DFT results

Calculations on MoHfO5 (space group Pm, #6) with DFT-PBEsol yield a hole effective mass (harmonic mean over directions) of 1.954 m_e.